Sn3GeO4 [I4mm]
functional: r²SCAN+rVV10
remark: doubtful: the cell and its end members may not have kept one structure
mixing enthalpy with respect to P4/nmm SnO and P4/nmm GeO: 7.028 meV per atom